DFT results

crystal & space group & theory & remark & enthalpy of mixing ΔH$_{mix}$ from the C2/m end members LiO and NaO [meV/atom] \\
\hline
Na3LiO4 & Cm & DFT-PBEsol & doubtful: the cell and its end members may not have kept one structure & 41.74 \\